At the MACE-MPA-0 (machine-learned potential) level, the neutral Alᵢ defect in fluorite-type Al₂Cu (in the aluminum-rich limit, using a cell of 24 atoms) shows an energy of formation of 0.92 eV. According to SevenNet-l3i5 (machine-learned potential), the neutral V_Al defect (site 1 of 2) in ordered Na₀.₅Li₀.₅AlSe₂ (C222₁) (relative to the pure elements, supercell of 32 atoms) has an energy of formation of 3.66 eV. At the PBE+D3(BJ) level, the neutral V_Mg defect in ordered Mg₀.₅Zn₀.₅O (R3m) (relative to the pure elements, supercell of 28 atoms) (remark: doubtful: it includes the strain energy of another functional's geometry) shows an energy of formation of 8.53 eV. According to PBEsol, the neutral V_Ge defect in antifluorite dimagnesium germanide (Fm3̄m) (in the magnesium-rich limit, using a cell of 24 atoms) (remark: doubtful) has an energy of formation of 1.49 eV.